{"formula": "UNi₂Be₃", "sg": "P6/mmm, No. 191", "xc": "r2SCAN meta-GGA", "remark": "the magnetic order is undecided", "net magnetization [μB per atom]": 0.4}
{"formula": "Cs2NaLuF6", "sg": "Fm-3m", "xc": "HSE06 hybrid DFT", "net magnetization [μB per atom]": 0.0}
{"formula": "K2LiFeCl6", "sg": "Fm-3m", "xc": "r2SCAN+U", "net magnetization [μB per atom]": 0.0}
{"formula": "Ce₂Ni₃Zn₁₄", "sg": "R-3m, No. 166", "xc": "r2SCAN meta-GGA", "remark": "the magnetic order is undecided", "net magnetization [μB per atom]": 0.1}
{"formula": "Bi2MgSe4", "sg": "R-3m", "xc": "r2SCAN+rVV10", "net magnetization [μB per atom]": 0.0}
{"formula": "SrBiO₂Br", "sg": "P4/mmm, No. 123", "xc": "r2SCAN+rVV10", "net magnetization [μB per atom]": 0.0}
{"formula": "KLiMg2H6", "sg": "C2/m", "xc": "HSE06 hybrid DFT", "net magnetization [μB per atom]": 0.0}
{"formula": "Ta₂CrRh", "sg": "Fm-3m, No. 225", "xc": "r2SCAN meta-GGA", "net magnetization [μB per atom]": 0.0}
{"formula": "ThCo₄B", "sg": "P6/mmm, No. 191", "xc": "r2SCAN meta-GGA", "remark": "the magnetic order is undecided", "net magnetization [μB per atom]": 0.6}
{"formula": "LiSc₂Mg₃Pt₂", "sg": "P-4m2, No. 115", "xc": "r2SCAN meta-GGA", "net magnetization [μB per atom]": 0.0}
{"formula": "rubidium disilicate", "sg": "P2₁/c, No. 14", "xc": "r2SCAN+rVV10", "net magnetization [μB per atom]": 0.0}
{"formula": "CsWTc₂As₃", "sg": "P2₁/m, No. 11", "xc": "r2SCAN+rVV10", "net magnetization [μB per atom]": 0.0}
{"formula": "Pr₂Co₂SiC", "sg": "Immm, No. 71", "xc": "DFT (PBE)", "remark": "4f moments left out", "net magnetization [μB per atom]": 0.0}
{"formula": "Eu₂HF₃", "sg": "Pmn2₁, No. 31", "xc": "r2SCAN meta-GGA", "net magnetization [μB per atom]": 2.3}
{"formula": "NaFe2OF5", "sg": "Imm2", "xc": "r2SCAN+U", "net magnetization [μB per atom]": 0.0}
{"formula": "RbVTcO₅", "sg": "C2/c, No. 15", "xc": "r2SCAN+U", "net magnetization [μB per atom]": 0.4}